Calculated properties

With optB88-vdW//rev-vdW-DF2, we obtain for the adsorbed N(CH3)2 species on the N-terminated (10-11) facet of ε-phase TaN (remark: the same calculation in rev-vdW-DF2 missed its lab check) a formation energy (against CH4(g), NH3(g) and H2(g)) of -0.08 eV.